PET-OMat-S (machine-learned potential) gives In substituting for Zn (next to 3 Hf, 8 Ni and 3 Zn) in HfNi3Zn2 in P-3m1 (1 in 12) a ΔE_sub of 0.36 eV.
DFT (r2SCAN) gives a zinc-on-aluminum substitution (ZnAl) in AlFe7 in I4/mmm (substitution level 1/4) a ΔE_sub of 0.89 eV.